First-principles data

[HISS] monoclinic HfO2 (space group P21/c, no. 14), W–vacancy complex (W_Hf–V_O), 3-coordinate O site, mean O–Hf bond length 2.08 Å, spin-only moments 3 μB (charge -1) and 2 μB (charge -2) (remark: the spin is unsure; the carrier changes its orbital on the way; such barriers missed their lab check, and real ones can be far lower): electron capture barrier from Marcus theory (initial charge state -1) = 0.01 eV